{"compound": "α-Ge", "system": "substitutional Ca (Ca(Ge))", "method": "DD-RSH-CAM", "distance from the Ca atom to its nearest neighbour, Ge (charge 0) [Å]": 2.74, "displacement of the Ca atom from the lattice site (charge 0) [Å]": 1.31, "distance from the Ca atom to its nearest neighbour, Ge (charge -1) [Å]": 2.78, "displacement of the Ca atom from the lattice site (charge -1) [Å]": 1.24, "distance from the Ca atom to its nearest neighbour, Ge (charge -2) [Å]": 2.80, "displacement of the Ca atom from the lattice site (charge -2) [Å]": 1.24}
{"compound": "bare W(110)", "system": "inhibitor layer of phenol (bound by phenol → C6H5O* + ½ H2), 1.48 nm² cell", "method": "rev-vdW-DF2//r2SCAN+rVV10", "remark": "r2SCAN+rVV10 missed its lab check on layers' densities and losses", "reaction energy per added molecule (from 0 to 0.7 per nm²) [eV]": -3.08, "reaction energy per added molecule (from 0.7 to 1.3 per nm²) [eV]": -3.14, "reaction energy per added molecule (from 1.3 to 2 per nm²) [eV]": -3.26, "reaction energy per added molecule (from 2 to 2.7 per nm²) [eV]": -1.50}
{"compound": "orthorhombic NiSi", "space_group": "#62", "system": "migration of the B interstitial", "method": "r2SCAN meta-GGA", "remark": "not checked against measurements; a lower path may have been missed", "migration barrier for diffusion in three dimensions (without zero-point energy) [eV]": 1.49, "migration barrier for diffusion in three dimensions (with zero-point energy) [eV]": 1.50}
{"compound": "aqueous [WF6(H2O)]", "system": "capped trigonal prismatic, singlet", "method": "B3LYP-D4/C-PCM with no outer waters", "shortest bond length from W to F [Å]": 1.871, "longest bond length from W to F [Å]": 1.890, "bond length from W to water [Å]": 2.204}
{"compound": "GaAs", "space_group": "#216", "system": "ordered alloy with C substituting for 1 of 8 Ga atoms, neutral Ga7CAs8 supercell, space group F-43m, (111)[11-2] shear, all other stress components relaxed", "method": "HSE06 on r2SCAN geometries", "remark": "on a coarse k-mesh that may miss the band edges", "band gap (from the highest filled to the lowest empty level, so zero if the guest adds carriers, at r2SCAN's highest stress) [eV]": 0.00}
{"compound": "monoclinic (P21/c) ZrO2 with Ge on 12.5% of the cation sites, with the dopants filling adjacent cation planes in turn, normal to the polar phase's b axis", "system": "stress-free, Zr28Ge4O64 cell", "method": "r2SCAN+rVV10", "remark": "not checked against measurements; the monoclinic phase is strongly distorted", "calculated band gap (counting any defect levels) [eV]": 4.3}
{"compound": "c-BN", "system": "Zr substituting for B (Zr(B)), atoms exchanged with reservoirs of the pure elements", "method": "HSE06 hybrid DFT", "remark": "not converged with the cell's size; a hybrid suits this metal reservoir poorly; not checked against measurements", "formation energy with Fermi level at valence band top (charge 0) [eV]": 10.39}
{"compound": "wurtzite AlN", "space_group": "P63mc", "system": "B on Al's site next to O on N's site, charge +1, Cs symmetry, atom: the defect's O, with 3 Al as neighbours", "method": "r2SCAN meta-GGA", "single-atom (Einstein) wavenumber (stiffest axis, with all other atoms held) [cm-1]": 601, "single-atom (Einstein) wavenumber (middle axis, with all other atoms held) [cm-1]": 578, "single-atom (Einstein) wavenumber (softest axis, with all other atoms held) [cm-1]": 374}
{"compound": "clean (111) surface of copper", "system": "full inhibitor layer of phenol (bound by phenol → C6H5O* + ½ H2), lateral cell area 1.48 nm², 4.7 molecules per square nanometre", "method": "r2SCAN+rVV10", "remark": "this method missed its lab check on layers' densities and losses; the full layer is bonded otherwise than a lone molecule", "mean reaction energy per molecule [eV]": -0.72, "reaction energy of putting back the most weakly held molecule [eV]": -0.83}
{"compound": "Al(EtCp)(CH3)2 adsorbed on Al/Co-terminated CoAl(110)", "method": "RPBE//rev-vdW-DF2", "remark": "the same calculation in rev-vdW-DF2 missed its lab check; some starts fell apart, so it may be short-lived", "adsorption energy (negative if bound) [eV]": -0.40, "formation energy (against Al(s), CH4(g) and H2(g)) [eV]": 8.94}
{"compound": "fcc-Rh(111)/rs-TiN(111)/fcc-Rh(111) with an N-terminated, 15-atomic-layer TiN film", "system": "written from the bottom layer up, lattice-matched with 9:7:9 surface cells, strains up to 1.2%, close-packed rows misoriented by 19° at the lower interface and 19° at the upper, upper lead a twin of the lower", "method": "r2SCAN meta-GGA", "remark": "an idealized interface", "net Bader charge per area of the lower Rh [e/nm²]": 3.1, "net Bader charge per area of the TiN [e/nm²]": -6.1, "net Bader charge per area of the upper Rh [e/nm²]": 3.1}
{"compound": "anatase TiO2", "space_group": "I41/amd", "system": "Fe on Ti's site, charge +1, spin 3/2, about D2d symmetry, nucleus: Ti with 6 O at 1.88 to 2.01 Å, 3.04 Å from the atom with the most spin, mean of 4 alike", "method": "r2SCAN on HSE06 geometries", "remark": "hardly checked against measurements for such a metal; a lower, rearranged state exists; in a test radical the isotropic part was over 25% off the all-electron value", "isotropic ⁴⁷Ti hyperfine coupling a [MHz]": -1.37, "axial ⁴⁷Ti hyperfine coupling b (A∥ = a + 2b) [MHz]": -0.26}
{"compound": "Bi(SiH3) → Bi + SiH3 (gas phase)", "method": "r2SCAN-D4//ωB97X-D3(BJ)", "remark": "not checked against measurements", "bond dissociation energy at 0 K [eV]": 1.94}
{"compound": "a-InGaZnO4 at a low density of 5.24 g/cm³", "system": "In atom (neighbours O at 2.07, 2.13, 2.15, 2.16 and 2.21 Å; nearest metal Ga at 3.18 Å; 4.75 Å from the defect) at an O vacancy (charge +1; the missing O was bonded to 2 Ga and 1 Zn; nearest metals Ga at 1.8 Å, Ga at 1.8 Å, Zn at 2.1 Å, Zn at 2.9 Å and Zn at 3.6 Å)", "method": "LAK on r2SCAN geometries", "remark": "not checked against measurements; a learned potential made the glass; the structure isn't a minimum in HSE06; the isotropic part lacks core polarization; this form is never the stable one in HSE06", "isotropic ¹¹⁵In hyperfine coupling [MHz]": 56.2, "principal ¹¹⁵In hyperfine value (smallest in size) [MHz]": 54.8, "principal ¹¹⁵In hyperfine value (middle in size) [MHz]": 55.0, "principal ¹¹⁵In hyperfine value (largest in size) [MHz]": 58.6}
{"compound": "atomic oxygen incorporated interstitially just below the (111)-oriented Ir surface", "system": "most favorable subsurface site in the top 2.15 Å for the most weakly adsorbed atom at a coverage of 10.3 O atoms per nm² (6 per supercell), the rest left on the surface", "method": "rev-vdW-DF2", "vibrational frequency of O in the fixed host (lowest of three modes) [cm⁻¹]": 509, "vibrational frequency of O in the fixed host (middle of three modes) [cm⁻¹]": 572, "vibrational frequency of O in the fixed host (highest of three modes) [cm⁻¹]": 647}
{"compound": "free-standing ZrO2 slab (parent phase: monoclinic P21/c, orientation: (010), cation layers: 6)", "system": "27 Å² surface cell, 3 H2O added to each of the top and bottom faces", "method": "r2SCAN on r2SCAN+rVV10 geometries", "remark": "not checked against measurements", "energy relative to the bulk monoclinic (P21/c) phase and free H2O at 0 K [meV per cation]": -154.6}